Y$_3$AgZn$_3$Si$_2$ [P$\bar{6}$2m] by PET-OMat-S (machine-learned potential) (remark: without LO-TO splitting) => highest zone-center phonon frequency 285 cm⁻¹
Ta$_2$GaB [P6$_3$/mmc] by HSE06 hybrid DFT (remark: without LO-TO splitting) => highest zone-center phonon frequency 717 cm⁻¹